Q: What does HSE06 give for the (010) surface of Ca3Mg2Ga (space group Cmmm) (16.1 Å film) (remark: doubtful: it includes the strain energy of another functional's geometry)?
A: The surface energy is 0.61 J m⁻².

Q: What does r2SCAN give for a (112̄0)-oriented surface of WC-type RuB (film 8.5 angstroms in thickness)?
A: The electronic density of states near the Fermi level (within about 0.2 eV) is 0.412 states/eV per atom.

Task: estimate the LDA result for Sr₃BeN₂O (space group P4/mmm).
Answer: hole effective mass m_h* harmonically averaged over directions 0.695 m_e

Task: estimate the r2SCAN result for a neutral O vacancy in SrAgO2 (space group P4/mmm) (32-atom cell).
Answer: greatest distance moved by any host atom 0.170 Å

Q: What does SevenNet-0 (machine-learned potential) give for Li₃Hg₂In₃Se₈ (space group P4̄)?
A: The elastic stiffness c44 is 16.64 GPa, the ν_VRH is 0.327, the longitudinal acoustic velocity (polycrystalline average) is 3.010 km s⁻¹, the transverse sound velocity v_t of the polycrystalline aggregate is 1.525 km s⁻¹ and the Debye temperature (elastic) is 167.6 K.

Task: estimate the HSE06 result for Pb₃SeTe₂ (space group Pmmn).
Answer: calculated bandgap energy 0.99 eV

Task: estimate the LDA result for a (100)-oriented surface of Ba₂Cu₃O₅ (space group Cmmm) (film 5.9 angstroms in thickness).
Answer: work function Φ 3.68 eV

Task: estimate the LDA result for HfSn3S4Se2Te2 (space group Cm) (remark: doubtful: it includes the strain energy of another functional's geometry).
Answer: mixing energy relative to Hf₂S₂SeTe and Sn₂S₂SeTe in the Pm structure 25.55 meV atom⁻¹